Simulation summary

Within transition-state theory on r2SCAN+rVV10 (no better than guessing on published processes), the initial uptake of bis(hexafluoroacetylacetonato)copper with no inhibitor on pair of bare Ru(0001) and, as its reference, amorphous SiO₂ with 4.1 OH/nm² (precursor at 10 Pa) (remark: this method missed its lab check on sticking probabilities; first steps on ideal surfaces, not a film's selectivity; one patch of a glass that a learned potential made; the limits are for a further step that takes 1 s or no time; the slab has a lower form; this approach missed its lab check on selectivity; uptake on Ru(0001) may be too high) is found to have a lower limit of log10 of the uptake rate on Ru(0001) over that on SiO2 (150 °C) of 0.0 and a upper limit of log10 of the uptake rate on Ru(0001) over that on SiO2 (150 °C) of 3.2.